Calculated properties

1. clean Si(001)-2×1 at an in-plane strain of +1.5%, reaction N (adatom) + Si (top layer) → N (top layer) + Si (adatom) (an adatom's exchange into the top layer), 2.44 nm² cell: HSE06-D3(BJ)//r²SCAN+rVV10 (remark: not checked against measurements; its electronic state is in doubt) activation energy Ea 1.21 eV, activation energy of the reverse reaction starting from an intermediate 0.90 eV
2. free-standing TiO2(001) thin film (rutile, P42/mnm, 10 cation layers), 2×2 cell, with 2 H2O taken up on each face per 84 Å² cell: r²SCAN+rVV10 (remark: the same calculation in HSE06 missed its lab check; sensitive to the arrangement of H; the k-mesh can miss a band edge) ionisation potential from the bulk valence band maximum averaged over the two faces 7.06 eV
3. tetragonal (P42/nmc) phase of HfO2 doped with Ca on 3.12% of cation sites, with 1.56% of the O sites vacant for charge compensation, clamped to the polar phase's (111) plane at +1% biaxial strain, in its own lowest orientation, one quasi-random Hf31CaO63 cell: r²SCAN+rVV10 (remark: the tetragonal cell is distorted, and is tetragonal only on average) density 10.258 g cm⁻³, effective infrared-active mode frequency 261 cm^-1
4. gaseous GeCl3(NSi2H6), name: trichloro(disilylamino)germane: binary-encounter-Bethe (BEB) theory on Hartree-Fock orbitals with an ωB97M-V threshold (remark: not checked against measurements) total ionisation cross section σ_ion for 100 eV electrons 19.9 Å², total ionisation cross section σ_ion for 200 eV electrons 15.3 Å², total ionisation cross section σ_ion for 500 eV electrons 8.75 Å², total ionisation cross section σ_ion for 1000 eV electrons 5.24 Å²